Computed values

* Hf2Ni4ZnIn [P-3m1]: r²SCAN calculated band gap with SOC 0.00 eV